DFT results

r2SCAN molecular dynamics run on pristine monoclinic HfO₂(1̄11), recoil ejection of Hf from the surface, kicked atom Hf (6 Hf-O bonds to the surface, height 0.91 Å below the highest atom), launched at 25° to the outward surface normal, azimuth random among open directions, cell area 1.31 nm², 0 K (remark: not checked against measurements) finished: outward kinetic energy left to the HfO2 once it has escaped (estimated after a recoil of 32.56 eV) = 3.35 eV, outward kinetic energy left to the HfO2 once it has escaped (estimated after a recoil of 38.36 eV) = 7.27 eV